| compound | space group | case | functional | calculated band gap [eV] |
|---|---|---|---|---|
| Ca3Ag2Zn | P4/mmm | (101) surface, 13.8 Å film | rev-vdW-DF2 | 0.00 |
| MoIr5 | Amm2 | - | PBEsol | 0.00 |
| GdPt₂In(101̄0) | P6₃/mmc | 7.9 Å thick | PBEsol | 0.00 |
| ordered In₀.₂Ga₀.₈As₀.₄Sb₀.₆(100) | I4̄m2 | 4.3 Å thick | HISS | 1.30 |